Computed values

| Compound | Space group | Case | Functional | Remark | Result |
|---|---|---|---|---|---|
| RuCp2 adsorbed on fluorinated α-Al2O3(1-102), with 8.2 terminal F and 8.2 bridging F per nm² | - | coverage 0.82 per nm², intact | ωB97M-V//r2SCAN+rVV10 | not checked against measurements; the clean slab may have lower forms; the surface is metastable, as it has a lower form; a bond of the surface opens | adsorbate binding energy Eb (more negative = stronger binding) -2.39 eV |
| Rh thermal ALD on Rh(111) with Rh(Me-amd)(CO)2 precursor and O3 co-reactant | - | doses: 10 Pa for 2 s then 100 Pa for 10 s, with 5 s purges, Me-amd: N,N'-dimethylacetamidinate | a mean-field microkinetic model on RPBE//rev-vdW-DF2 (worse than guessing on published processes) | this model missed its lab check; the model has no sink for the precursor's carbon, so any that stays limits growth; unlimited, CVD-like growth from an endless supply of gas, with solid RhO2 favoured; not yet steady | net GPC (Rh, 100 °C) 1.1 atoms/nm² |
| the gas-phase reaction InMe2(SiCl3) → InMe2 + SiCl3 | - | - | a collision-limit estimate on CCSD(T)//PBE0-D3(BJ) | not checked against measurements | log10(k∞,max/s⁻¹) at 200 °C -11.3; log10(k∞,max/s⁻¹) at 300 °C -6.0; log10(k∞,max/s⁻¹) at 400 °C -2.2 |
| nitrided SiO2/4H-SiC (polar faces) | - | C atom (bonded to 1 O at 1.42 Å and 3 Si at 1.89 to 1.95 Å; 3.2 Å from the defect's centre; 0.8 Å into the 4H-SiC from the interface at the C face (000-1) of 4H-SiC) at interstitial H (charge +1; 0.2 Å into the amorphous SiO2 from the interface at the C face (000-1) of 4H-SiC) in a stack | r2SCAN ΔSCF on HSE06 geometries | atoms' shifts narrowly missed their lab check; one small model of the interface | ΔBE(C 1s) vs. the interior average of defect-free 4H-SiC 2.86 eV |
| Si(NH2)3-NH2 + H2O reaction in aqueous solution (Si–N cleavage, silicon nitride cluster model) | - | no further explicit waters, etchant at 1 mol/L, an alternative to the lowest path found, associative path | ωB97M-V/SMD//B3LYP-D4 | this method missed its lab check; ωB97M-V's Si-N barriers are far below those from measured etch rates | activation free energy at 25 °C (largest rise from the reactants or any earlier minimum) 97.6 kJ/mol |
| clean (10-10) surface of GaN | - | C atom (bonded to H and 2 C, and to Ga of the surface; one of 2 alike) of intact adsorbed MgCp2, coverage 1.01 per nm² | HSE06 ΔSCF on r2SCAN+rVV10 geometries | not checked against measurements; partly dissociated, with a bond stretched by over 18% | ΔEB(C 1s) relative to C bound to H, 2 C and Mg in the free Mg(C5H5)2 molecule -0.68 eV |
| amorphous Ga-Zn oxide (Ga:Zn = 5:1) | - | Ga atom (bonded to 4 O at 1.81 to 1.86 Å) (the lower in coupling of 2 such), defect-free, quenched sample 5 | HSE06 on r2SCAN geometries | such values missed their lab check; a learned potential made the glass | quadrupole interaction constant C_Q of the ⁷¹Ga nucleus -11.2 MHz |
| aqueous oxidation of the Ge-H bond of GeH3-H by peracetic acid with HF | - | 3 further explicit waters, etchant at 1 mol/L, its parts already together, one-step oxidation | ωB97M-V/C-PCM//B3LYP-D4 | this method missed its lab check; the change with temperature is unreliable; B3LYP-D4 and ωB97M-V disagree, so the saddle may be misplaced; probably too high, as this functional overestimates saddles with a long O-O bond; ωB97M-V's barriers for Ge and SiGe are far above those from measured etch rates | log10(k_Eyring/s⁻¹) per bond at 80 °C with 1 mol/L pre-associated etchant -10.0 |
| α-quartz SiO2 | P3221 | S on O's site next to Sn on Si's site, charge +1, spin 1/2, about C1 symmetry, nucleus: O with 1 Si at 1.62 Å and 1 Sn at 1.91 Å, 3.04 Å from the atom with the most spin | HSE06 hybrid DFT | - | a_iso(¹⁷O) -7.40 MHz; ¹⁷O anisotropic hfi parameter (A∥ − a)/2 -4.82 MHz; ¹⁷O nuclear quadrupole coupling e²Qq/h -5.92 MHz; nuclear quadrupole coupling asymmetry η 0.51; net spin within the atom's Voronoi cell 0.027 electrons; s-orbital spin population in the atom's PAW sphere 0.001 electrons |
| cleavage of the Si-C bond of SiF3-CH2F by water in aqueous solution, with SiF3-CH2F as a cluster model of a low-k film as made or after a plasma | - | 3 further explicit waters, in pure water, associative path | ωB97M-V/C-PCM//B3LYP-D4 | this method missed its lab check | activation free energy at 25 °C (largest rise from the reactants or any earlier minimum) 139.0 kJ/mol; log10 of the Eyring rate constant per bond (s⁻¹) in pure water at 25 °C -11.6 |
| H-terminated Si(110) (one H per surface Si atom) | - | etch step (*Si)Si(OH)3 + H2O(g) + NH3(g) → *SiH + NH3(g) + Si(OH)4(g) (H2O breaking the last Si-Si back bond, with NH3 as the proton's relay; once the site has reacted with 2 H2O), 1.25 nm² cell | r2SCAN+rVV10 | may include the relief of strain in an etched pit | bond length d_Si–H in the product for the bond formed in the reaction 1.49 angstrom |
| gaseous InMe2(NMe2) | - | name: (dimethylamido)dimethylindium | binary-encounter-Bethe (BEB) theory on G0W0 levels//ωB97X-D3(BJ) | this method missed its lab check | total electron ionization (EI) cross-section maximum 20.3 Å² |
| MoOCl3(ads) → MoCl3(ads) + O(ads) on Mo(110) at a C2H5 precoverage of 3.6 nm⁻² | - | 1.12 nm² cell | r2SCAN+rVV10//rev-vdW-DF2 | the same calculation in rev-vdW-DF2 missed its lab check on clean surfaces' barriers; the layer rearranges into a higher form than its reference, and a lower one may exist; only an estimate, as no saddle converged | energy of the activated complex relative to the reactant in the gas phase -4.40 eV; change in apparent activation energy relative to the clean surface, both measured from the gas phase 0.80 eV |
| thermal ALD of Cu on Cu(111) from Cu(P(CH3)3)Cp, then chd | - | doses: 10 Pa for 2 s then 100 Pa for 10 s, with 5 s purges, chd: 1,3-cyclohexadiene | a mean-field microkinetic model on rev-vdW-DF2 (worse than guessing on published processes) | this model missed its lab check; the precursor already loosens a ligand as it lands; the model has no sink for the precursor's carbon, so any that stays limits growth; the precursor may go on decomposing, so the real window may end far lower; the film may be impure | low-temperature edge of the ALD window for temperatures scanned from 50 to 400 °C 350 °C |
| HfZrO4 | Pc | Sc on Hf's site, polar orthorhombic phase, Hf and Zr in alternate (001) planes, charge +1, spin 1, about C1 symmetry, nucleus: O with 2 Hf at 2.02 to 2.23 Å and 1 Zr at 2.17 Å, 2.56 Å from the atom with the most spin | r2SCAN on HSE06 geometries | a lower, rearranged state exists | ¹⁷O nuclear quadrupole coupling e²Qq/h 1.89 MHz; net spin within the atom's Voronoi cell 0.116 electrons |
| the reaction Ni(CH3C(O)CHC(CH2)O)* → Ni* + CH3C(O)CHC(CH2)O* on Al-terminated NiAl(100) | - | - | RPBE//rev-vdW-DF2 | - | activation energy from the adsorbed reactant 0.85 eV |
| WC (tungsten carbide) | P-6m2, No. 187 | WC-type structure, in biaxial tension in (11-20), equal strains in the plane, free along its normal | r2SCAN meta-GGA | - | lowest vibrational frequency of a small supercell biaxially strained by 8% (rigid translations removed, imaginary shown as negative) 3.67 THz; lowest vibrational frequency of a small supercell biaxially strained by 10% (rigid translations removed, imaginary shown as negative) 3.09 THz |
| wurtzite AlN | P63mc | Mg on Al's site next to Si on Al's site, charge 0, C1 symmetry, atom: the defect's Si, with 4 N as neighbours | r2SCAN meta-GGA | - | largest wavenumber from the one-atom partial Hessian (rest of the lattice frozen) 588 cm-1; ν̃_E (intermediate-stiffness axis, all other atoms fixed) 541 cm-1; Einstein-oscillator wavenumber ν̃_E for one atom vibrating along its axis of smallest force constant in an otherwise rigid lattice 528 cm-1 |
| Si4O5N2 on Si(001) | - | Si dangling bond (backed by three Si, a model of the Pb1 centre) with added F (charge 0; 0.4 Å into the Si from the interface; nearest its centre are F at 0.8 Å, Si at 0.8 Å and Si at 2.6 Å) in a stack | PBEsol on HSE06 geometries | atoms' shifts narrowly missed their lab check; one small model of the interface | initial-state O 1s binding energy shift due to the defect, for a single atom 3.2 Å from the defect centre -0.18 eV; initial-state Si 2p binding energy shift due to the defect, for a single atom 3.3 Å from the defect centre -0.03 eV; initial-state N 1s binding energy shift due to the defect, for a single atom 3.4 Å from the defect centre -0.08 eV; initial-state O 1s binding energy shift due to the defect, for a single atom 3.4 Å from the defect centre -0.13 eV; initial-state O 1s core-level shift (CLS) in binding energy due to the defect for a single atom at 3.6 Å from its centre (lower in value of 2 inequivalent sites there) -0.05 eV; defect-induced chemical shift of the oxygen 1s binding energy (initial state, one atom, higher-valued of 2 environments at 3.6 Å from the defect centre) 0.05 eV |
| protonolysis reaction PtCl2(CO)2(g) + PH3(g) → Pt(PH2)Cl(CO)2(g) + HCl(g) | - | - | CCSD(T)//ωB97X-D3(BJ) | the same calculation in ωB97M-V missed its lab check on transition metals' reaction enthalpies | ΔH of reaction at 298 K -9.6 kJ/mol |
| zinc blende GaN with Zn on 25% of the cation sites and Mo on 8.33% of the cation sites | - | stress-free, one quasi-random Ga32Zn12Mo4N48 cell | r2SCAN meta-GGA | not checked against measurements | lattice parameter a 4.546 angstrom |
| SiO2 layer on the (111) surface of silicon | - | Si atom (bonded to 4 Si at 2.31 to 2.35 Å; 4.0 Å from the defect's centre; 4.2 Å into the Si from the interface) at a Si vacancy (charge -1; spin moment 1 μB; 0.9 Å into the Si from the interface) in a stack | r2SCAN ΔSCF on HSE06 geometries | atoms' shifts narrowly missed their lab check; one small model of the interface; the mean of any spin-split line; the carrier is trapped on other atoms nearby; the frozen core made Si's shifts 12% too large in test molecules; not converged with the cell's size | XPS binding-energy shift of Si 2p from the same atom's defect-free value -0.52 eV |
| amorphous indium gallium zinc oxide with an atomic ratio of In:Ga:Zn = 5:1:3 | - | O atom (bonded to 3 In and 1 Zn; 3.69 Å from the defect) at an O vacancy (charge 0; the missing O was bonded to 4 In; nearest metals In at 1.8 Å, In at 1.9 Å, In at 1.9 Å, In at 3.6 Å and In at 3.7 Å) | LAK on r2SCAN geometries | such values missed their lab check; a learned potential made the glass | nuclear quadrupole coupling constant C_Q of ¹⁷O 0.93 MHz |
| bare cubic TaN(100), distorted | - | etch step *NH2 + *NH → *N + NH3(g) (NH3 forming from NH2 and a neighbouring NH; once the site has reacted with 3 HCl), 1.54 nm² cell | rev-vdW-DF2//r2SCAN+rVV10 | not checked against measurements; a better way to the gas may need less; a higher saddle may lie on the way; its electronic state is in doubt; other bonds change too; the ideal slab's distortion is peculiar to this cell; the initial surface may have a lower form; the reference surface relaxed to a lower form; the saddle covers only a later part of the step | highest overall barrier between any state and a later state, with the desorption step counted 1.87 eV |